## CsOsF6 (R-3m, rhombohedral)
HSE06 hybrid DFT results
remark: doubtful: it includes the strain energy of another functional's geometry
formation energy: -2.26 eV/atom

## Cu2MoCl6 (R3)
rev-vdW-DF2 results
formation energy: -0.81 eV/atom

## Co2NiCu4 (P1, triclinic)
BEEF-vdW results
remark: doubtful: it includes the strain energy of another functional's geometry
formation energy: 0.12 eV/atom

## TiPd3Si5 (Imm2, orthorhombic)
DFT (PBEsol) results
formation energy: -0.38 eV/atom

## Mn2Fe2PdNi3 (C2/m, monoclinic)
HSE06 hybrid DFT results
remark: doubtful: it includes the strain energy of another functional's geometry
formation energy: -0.03 eV/atom

## ordered Sr2AlGeAs0.5P0.5 (Pm, monoclinic)
DFT-LDA results
remark: doubtful: it includes the strain energy of another functional's geometry
formation energy: -0.72 eV/atom

## ordered Cs0.4Na0.2Li0.4Br (P-1, triclinic)
PET-OMat-S (machine-learned potential) results
formation energy: -1.76 eV/atom

## Ti4VN4 (I4/m)
rVV10 results
remark: doubtful: it includes the strain energy of another functional's geometry
formation energy: -1.56 eV/atom

## BeCdSi2As4 (I-4)
DFT-LDA results
remark: doubtful: it includes the strain energy of another functional's geometry
formation energy: -0.12 eV/atom

## Cu8Pb (I4/mmm)
r2SCAN meta-GGA results
formation energy: 0.13 eV/atom

## ordered Cd0.6Hg0.4Se (Imm2, orthorhombic)
HSE06 hybrid DFT results
formation energy: -0.57 eV/atom

## InAl7As8 (Pmm2)
PBEsol+D3(BJ) results
remark: doubtful: it includes the strain energy of another functional's geometry
formation energy: -0.32 eV/atom

## Cs2NaP (P63/mmc)
HSE06 hybrid DFT results
remark: doubtful: it relaxed to a cell whose proportions differ from the given one's by over 8%
formation energy: -0.24 eV/atom

## ordered PbZn2S0.5Se2.5 (P3m1, trigonal)
HSE06 hybrid DFT results
formation energy: -0.67 eV/atom

## ordered Ga0.25Al0.75Sb0.25As0.75 (P3m1, trigonal)
HSE06 hybrid DFT results
remark: doubtful: it includes the strain energy of another functional's geometry
formation energy: -0.47 eV/atom

## In4BPSb4 (R3m, rhombohedral)
DFT (PBEsol) results
formation energy: 0.30 eV/atom

## MgHg2S3 (Cc, monoclinic)
SCAN+rVV10 results
formation energy: -0.69 eV/atom

## K3Ca2F7 (I4/mmm, tetragonal)
TM results
remark: doubtful: it includes the strain energy of another functional's geometry
formation energy: -3.37 eV/atom

## LaPt4AuGa2 (R-3m, rhombohedral)
vdW-DF2 results
formation energy: -0.64 eV/atom

## MoMnOsZn (F-43m)
DFT (PBEsol) results
formation energy: 0.14 eV/atom

## CaAu2Sn7 (I4/mmm, tetragonal)
MACE-MPA-0 (machine-learned potential) results
formation energy: -0.18 eV/atom

## ordered Hf2Fe2CuRhAl0.5In1.5 (Fmm2, orthorhombic)
HSE06 hybrid DFT results
remark: not the ground state; doubtful
formation energy: -0.36 eV/atom

## Pb2GaNbO6 (Fm-3m, cubic)
RPA@r2SCAN results
formation energy: -2.04 eV/atom

## SrFeRuO6 (P-31m, trigonal)
r2SCAN meta-GGA results
formation energy: -1.66 eV/atom

## Fe3Sn2 (R-3m, rhombohedral)
r2SCAN meta-GGA results
remark: doubtful: it includes the strain energy of another functional's geometry
formation energy: 0.08 eV/atom

## Sr2FeWSe6 (Fm-3m, cubic)
r2SCAN meta-GGA results
formation energy: -0.84 eV/atom

## SbGa4NAs4 (R3m, rhombohedral)
DFT (PBEsol) results
formation energy: -0.12 eV/atom

## ordered NbPtS3.5Te0.5 (Pm, monoclinic)
r2SCAN meta-GGA results
remark: doubtful: it includes the strain energy of another functional's geometry
formation energy: -0.66 eV/atom

## CoTi3Cu4 (P4mm, tetragonal)
DFT (PBEsol) results
formation energy: -0.06 eV/atom

## Na2HgGeS4 (I-42m, tetragonal)
HSE06 hybrid DFT results
formation energy: -0.71 eV/atom

## Hf3Fe (P4/mmm, tetragonal)
r2SCAN meta-GGA results
formation energy: -0.02 eV/atom

## Ga4B2N4AsP (Cm, monoclinic)
r2SCAN+D3(BJ)-ATM results
formation energy: -0.46 eV/atom